At the HSE level, Y5InGa2 intermetallic [No. 140] shows a N(E) within ~0.4 eV of EF of 0.637 states/eV per atom.
According to optB88-vdW, Pd on the Cu site in CuO (copper oxide) [No. 131] (12.5% Pd doping) has a N(E) within ~0.4 eV of EF of 0.541 states/eV per atom.
According to WC, Au7Ag2 intermetallic [No. 162] (remark: doubtful) has a N(E) within ~0.4 eV of EF of 0.327 states/eV per atom.
According to GGA-PBEsol, Ir on the Si site in hexagonal Si2Y (3.12% Ir doping) has a N(E) within ~0.4 eV of EF of 0.474 states/eV per atom.
At the MGGAC level, a neutral missing Ta atom (site 2 of 2) in HfTa3C4 (hafnium tantalum carbide) [No. 139] (32-atom host supercell) shows a N(E) within ~0.4 eV of EF of 0.223 states/eV per atom.
According to DFT-LDA, a neutral Rh vacancy (site 2 of 2) in Ba5Rh2Au [Fmmm] (32-atom cell) has a N(E) within ~0.4 eV of EF of 0.654 states/eV per atom.
At the mTASK level, Ta on the vanadium site (9-fold site) in V3Al intermetallic [No. 123] (4.17% Ta doping) shows a N(E) within ~0.4 eV of EF of 0.719 states/eV per atom.
At the optB88-vdW level, neutral antisite Te on the Hf sublattice in CHfTeZr [No. 186] (32-atom host supercell) shows a N(E) within ~0.4 eV of EF of 0.290 states/eV per atom.
According to r²SCAN, F substituting for N in NbMoN2 [P63/mmc] (6.25% F) (remark: doubtful: the cells may differ in a second way, such as a distortion that only some of them made, so their differences needn't come from the stated change) has a N(E) within ~0.4 eV of EF of 0.288 states/eV per atom.
At the HSE level, a neutral missing Ga atom (3-fold site) in Ba2Sr3InGa5 intermetallic [No. 187] (33-atom host supercell) shows a N(E) within ~0.4 eV of EF of 0.459 states/eV per atom.
According to r²SCAN, ZrTi3B2 [Cm] has a N(E) within ~0.4 eV of EF of 0.769 states/eV per atom, a Hill-averaged shear modulus GH of 95.52 GPa, a Young's modulus (Voigt–Reuss–Hill average) of 235.8 GPa, an enthalpy of mixing ΔH_mix from the C2/m end members Zr2B and Ti2B of 44.29 meV/atom, a VRH Poisson's ratio of 0.234 and a longitudinal sound velocity vl (polycrystalline) of 7.373 km s⁻¹.
At the GGA-PBEsol level, a neutral missing Ga atom (next to 3 Ga, 3 Hf and 8 Pd) in HfPd3Ga2 intermetallic [No. 164] (36-atom host supercell) shows a N(E) within ~0.4 eV of EF of 0.445 states/eV per atom.
At the r²SCAN level, a neutral S vacancy (site 1 of 4) in KV5S8 [C2/m] (28-atom cell) (remark: doubtful: the average over energy may be far from the value at the Fermi level itself, and can even change the other way) shows a N(E) within ~0.4 eV of EF of 0.376 states/eV per atom and a spin polarisation near the Fermi level of 94.01 %.
According to r²SCAN, Nb4Mn3Fe [Pmmm] has a N(E) within ~0.4 eV of EF of 0.543 states/eV per atom, a spin polarisation near the Fermi level of 25.87 % and a highest spin moment of any atom of 1.788 Bohr magnetons.
According to r²SCAN, a neutral native Pt interstitial in CuPtF6 (copper platinum fluoride) [No. 163] (48-atom host supercell) (remark: doubtful: the cells may differ in a second way, such as a distortion that only some of them made, so their differences needn't come from the stated change) has a N(E) within ~0.4 eV of EF of 0.252 states/eV per atom.
At the r²SCAN level, ZrCu5Al7 intermetallic [No. 5] shows a N(E) within ~0.4 eV of EF of 0.244 states/eV per atom.